Sc2S3 (C2/m) by r2SCAN with spin–orbit coupling -> undoped Seebeck coefficient (best conducting, 600 K) -335 μV/K, undoped Seebeck coefficient (best conducting, 900 K) -286 μV/K, undoped Seebeck coefficient (second, 600 K) -378 μV/K, undoped Seebeck coefficient (second, 900 K) -192 μV/K, undoped Seebeck coefficient (third, 600 K) -133 μV/K, undoped Seebeck coefficient (third, 900 K) -97 μV/K